Computed values

| Formula | Case | Functional | Remark | Result |
|---|---|---|---|---|
| AlEt3 adsorbed on bare Cu2O(111) | coverage 0.81 per nm², reacted: split into AlC4H10 (on Cu and O) and C2H5O (with O from the surface, unbound), 1 Al-C bond opened | rev-vdW-DF2//r²SCAN+rVV10 | not checked against measurements; counts from the monomer, though the vapour can be largely dimers; the surface is metastable, as it has a lower form; other products may be lower | ΔE_ads, reactive, from the gas phase (exothermic < 0) -4.03 eV |
| transition state of the gas-phase protolysis Rh(EtCp)(CO)2 + HI → RhI(CO)2 + EtCpH | singlet path; EtCpH: 1-ethylcyclopentadiene | ωB97X-D3(BJ) | - | absolute value of the imaginary frequency 1178 cm⁻¹; net charge of the first reactant fragment from Hirshfeld population analysis 0.40 e |
| bare TiN(100) | tricarbonyl(trimethylenemethane)ruthenium adsorbed on a full inhibitor layer of 1,2,4-triazole (bound by triazole → C2H2N3* + ½ H2; 5.6 per nm²), 1.78 nm² cell | r²SCAN+rVV10 | - | d(H_mol···N_inh), shortest 2.52 Å; precursor Ru height relative to the top of the undisturbed layer (highest heavy atom) 3.2 Å; q_Bader of the adsorbed molecule 0.00 e |
| bare W(110) | reaction Hf(NMe2)4 → C8H23HfN4* + H* (by C-H scission; Hf(NMe2)4 = tetrakis(dimethylamido)hafnium) at a full inhibitor layer of chlorotrimethylsilane (bound by SiMe3Cl → SiC3H9* + Cl*; 2.0 per nm²), 1.48 nm² cell, gas at 10 Pa | transition-state theory on r²SCAN+rVV10 | not checked against measurements; a product has no bond to the surface, and might desorb; the inhibitors move aside, over an unknown barrier; with estimated vibrations | log10 of the backward rate constant (s⁻¹) at 250 °C 9.6 |
| amorphous Al2O3 with F (rearranged, 3.6 O replaced per nm², 2 F added per O removed) | reaction O(surface) + F2(g) → 2 F(surface) + 1/2 O2(g), simulation cell with a 1.11 nm² cross-section parallel to the surface | rev-vdW-DF2//r²SCAN+rVV10 | not checked against measurements; a rebuilt layer, which a real surface needn't reach; one patch of a glass that a learned potential made | mean reaction energy between zero coverage and this coverage -4.39 eV |
| amorphous InGaZnO4 (cooled at 270 K/ps) | O atom (bonded to 2 Ga and 1 Zn; to 2 Ga and 2 Zn without the defect; 3.58 Å from the defect) at an O vacancy (charge +2; the missing O was bonded to 1 In, 1 Ga and 1 Zn; nearest metals Zn at 2.1 Å, In at 2.5 Å, Ga at 3.0 Å, Ga at 3.1 Å and Ga at 3.5 Å) | HSE06 on r²SCAN geometries | such values missed their lab check; a learned potential made the glass | ¹⁷O quadrupole coupling constant (C_Q) -3.27 MHz |
| Mo(OH)F4* + H* → MoF4* + H2O* on Mo(110) | - | harmonic transition-state theory on optB88-vdW//rev-vdW-DF2 | the same calculation in rev-vdW-DF2 missed its lab check on barriers; a lower path, on which other bonds change too, may exist; a lower minimum than the products' lies just after the saddle | 300 °C reverse rate constant per site at unit coverages, log10(k/s⁻¹) 4.9 |
| interstitial C at the Σ3 (112)[1-10] symmetric tilt grain boundary in CsCl-type RuAl | 1.15 solute atoms per nm² | r²SCAN | - | minimum C-Ru distance 1.95 Å; minimum C-Al distance 2.02 Å; C solute Bader net charge -1.52 e; grain boundary expansion relative to the clean boundary, measured along the boundary normal 0.07 Å |